Simulation summary

Within r2SCAN+rVV10, a surface O atom (bonded to Si, and to Fe of the adsorbate; accepting an H bond from O; 0.5 Å below the adsorbate-free surface's top heavy atom) beside the adsorbed product of the step O-Fe(C5H5)* + O3 → O-Fe(C5H5O3)* (earlier: FeCp2 binds at O-H and loses Cp as CpH) on α-cristobalite SiO2(101) with 4.9 single silanols per nm² (coverage 0.61 per nm²) (remark: the product may have lower forms) is found to have an O-Si bond distance of 1.60 Å, a length of the O-Fe bond to the adsorbed species of 1.88 Å and a length of the hydrogen bond accepted from oxygen, measured between H and the acceptor of 2.08 Å.